TiPdSi2 in Pmn21, (100) surface, 7.8 Å film; MACE-MPA-0 (machine-learned potential); surface energy 1.34 J/m²
orthorhombic tridymite (SiO2) in C2221, (110) surface, 4.4 Å film; DFT-PBE; surface energy 0.53 J/m² [observed: SiO2 (phase not stated): mean surface energy 0.307 J/m² (silica)]
Ga3Sn in Cm, (0 1 0) face, 10.5 Å thick; DFT-PBE; surface energy 0.28 J/m²
chalcopyrite CuGaS2, (1 1 0) face, 7.6 Å thick; revPBE (remark: doubtful: it includes the strain energy of another functional's geometry); surface energy 0.31 J/m²
ZrTaIr2Si2 in Pmn21, (100) surface, 3.9 Å film; DFT-PBE; surface energy 2.30 J/m²
TiCo in Pm-3m, (1 1 0) face, 16.6 Å thick; DFT-PBEsol; surface energy 1.97 J/m²
carobbiite (KF), (0 0 1) face, 5.3 Å thick; DFT-r2SCAN (remark: doubtful: it includes the strain energy of another functional's geometry); surface energy 0.22 J/m²
Cs2TiCl6 in Fm-3m, (1 1 1) face, 17.6 Å thick; DFT-PBEsol; surface energy 0.07 J/m²
ordered Hg0.5Zn0.5Se0.5Te0.5 in P3m1, (11-20) face, 8.6 Å thick; DFT-PBEsol; surface energy 0.22 J/m²
chalcopyrite AgAlSe2, (1 1 0) face, 6.3 Å thick; PET-OMAD-S (machine-learned potential); surface energy 0.36 J/m²
AgAuCuSn in P3m1, (11-20) face, 6.3 Å thick; DFT-r2SCAN (remark: doubtful: it includes the strain energy of another functional's geometry); surface energy 0.78 J/m²
gamma-CuBr in F-43m, (110) surface, 7.9 Å film; PET-OMAD-S (machine-learned potential); surface energy 0.05 J/m²
RuPt in P-6m2, (11-20) face, 9.6 Å thick; r2SCAN+rVV10 (remark: doubtful: it includes the strain energy of another functional's geometry); surface energy 2.85 J/m²
InAl2PAs2 in Cm, (0 1 0) face, 8.1 Å thick; PBE+D4 (remark: doubtful: it includes the strain energy of another functional's geometry); surface energy 0.88 J/m²
delafossite PdCoO2 in R-3m, (11-20) face, 8.4 Å thick; DFT-PBEsol; surface energy 1.72 J/m²
α′-Ag3In in Pm-3m, (1 1 1) face, 12.2 Å thick; SevenNet-0 (machine-learned potential); surface energy 0.56 J/m²
BSb in F-43m, (1 1 0) face, 3.7 Å thick; RPBE (remark: doubtful: it includes the strain energy of another functional's geometry); surface energy 0.76 J/m²
eta-AuSn4 in Ccce, (001) surface, 9.8 Å film; DFT-PBEsol; surface energy 0.59 J/m²
pyrite PdSe2, (0 1 0) face, 9.4 Å thick; DFT-r2SCAN (remark: doubtful: it includes the strain energy of another functional's geometry); surface energy 0.10 J/m²
AlRhCo2 in Pmmm, (110) surface, 6.3 Å film; DFT-PBEsol; surface energy 1.89 J/m²
Ru, (10-10) face, 9.4 Å thick; EAM (force field); surface energy 2.93 J/m²
NiAs-type SnCu in P63/mmc, (10-10) face, 10.7 Å thick; DFT-PBEsol; surface energy 0.95 J/m²
YSc2InN4 in I-4m2, (100) surface, 9.3 Å film; PW91 (remark: doubtful: it includes the strain energy of another functional's geometry); surface energy 0.94 J/m²
AlInGa4As6 in Cm, (0 1 0) face, 18.2 Å thick; DFT-PBEsol; surface energy 0.66 J/m²
monoclinic CuF2, (0 0 1) face, 9.4 Å thick; PET-MAD-S 1.6 (machine-learned potential); surface energy 0.84 J/m²
L10 CoNi, (1 1 0) face, 3.4 Å thick; EAM (force field); surface energy 3.03 J/m²
GaAlNP in R3m, (11-20) face, 3.5 Å thick; DFT-PBE; surface energy 0.38 J/m²
LiF, (1 1 0) face, 10.1 Å thick; DFT-r2SCAN; surface energy 0.94 J/m² [observed: LiF (Fm-3m): surface energy 0.34 J/m² (experimental)]
InAu2Bi in P-6m2, (11-20) surface, 6.6 Å film; PET-MAD-S 1.6 (machine-learned potential); surface energy 0.64 J/m²
AlCu in Pmmn, (0 0 1) face, 5.2 Å thick; DFT-r2SCAN (remark: doubtful: it includes the strain energy of another functional's geometry); surface energy 1.37 J/m²
ordered InBr0.5I0.5 in Amm2, (0 1 0) face, 4.6 Å thick; DFT-PBEsol; surface energy 0.13 J/m²
rock-salt RbBr in Fm-3m, (1 1 0) face, 14.9 Å thick; DFT-PBE; surface energy 0.19 J/m²